| crystal | symmetry | theory | remark | magnetic moment [μB per atom] |
|---|---|---|---|---|
| monoclinic ErOF | P21/c | r2SCAN meta-GGA | 4f moments left out | 0.00 |
| monoclinic IrPr3Te4 | Cc | r2SCAN+rVV10 | 4f moments left out | 0.00 |
| hexagonal W3Hf2RbN6 | P-6m2 | r2SCAN meta-GGA | - | 0.00 |
| tetragonal ReGaCs2N4 | I-4 | r2SCAN+rVV10 | - | 0.00 |